First-principles data

Formula & Space group & System & Method & Remark & Result \\
\hline
4H-SiC & - & sodium atom occupying a silicon lattice site, 4H polytype, quasi-cubic (k) Si site, neutral, 3 unpaired electrons, averaged over directions & PBEsol (partly with r2SCAN force constants) + T-matrix and Boltzmann transport & the same calculation in r2SCAN missed its lab check; leaves out scattering by the defect's spin or reorientation; the change in the bonds probably reaches beyond the atoms calculated; rough, as it's largely extrapolated to long waves; from a small supercell, whose images affect the defect strongly & k$_L$ (300 K, defect conc. 1e21 cm⁻³) 62.1 W/(m K) \\
wurtzite AlN & P6$_3$mc & selenium atom occupying a nitrogen lattice site, charge -1, no free-carrier scattering, 1e20 defects/cm³, averaged over directions & PBEsol (partly with r2SCAN force constants) + T-matrix and Boltzmann transport & the same calculation in r2SCAN missed its lab check on dopants that give free carriers & lattice thermal conductivity at 300 K with defect scattering from the mass difference only 147 W/(m K) \\
diamond cubic Si & Fd-3m & Mn on Si's site, neutral, 3 unpaired electrons, 1e20 defects/cm³ & HSE06 (partly with r2SCAN force constants) + T-matrix and Boltzmann transport & the same calculation in r2SCAN missed its lab check; leaves out scattering by the defect's spin or reorientation; rough, as its electronic state depends on the k-points & lattice thermal conductivity at 300 K with defect scattering from the mass difference only 133 W/(m K); lattice thermal conductivity at 300 K with defect scattering from force-constant changes only 47.5 W/(m K) \\
zinc-blende Ge$_{0.5}$Si$_{0.5}$ & - & fluorine interstitial defect, ordered model, charge -1, no free-carrier scattering & PBEsol (partly with r2SCAN force constants) + T-matrix and Boltzmann transport & the same calculation in r2SCAN missed its lab check on dopants that give free carriers; the real, disordered material conducts heat much less well & κ$_L$ at 300 K with 1 × 10¹⁷ defects/cm³ 109 W/(m K); κ$_{lat}$(300 K) at a defect concentration of 1×10¹⁸ cm⁻³ 108 W/(m K); k$_L$ (300 K, defect conc. 1e19 cm⁻³) 102 W/(m K); phononic thermal conductivity at 300 K with 1 × 10²⁰ defects per cubic centimeter 73.4 W/(m K); k$_L$ (300 K, defect conc. 1e21 cm⁻³) 34.3 W/(m K) \\